Computed values

(101) surface of α-cristobalite SiO₂ with 4.9 Q³ silanols/nm², band of the C-C stretch of CH3 bonded to C (mixed with the rock of CH3 bonded to C; the higher in wavenumber of 2 such; 2 modes per cell) at the reacting site after the step O-H* + Hf(OEt)4 → O-Hf(OEt)3* + EtOH, supercell cross-section 1.6 nm²; r²SCAN+rVV10 (remark: not checked against measurements; the product may have lower forms); surface-normal component of the infrared intensity per cell 57 km/mol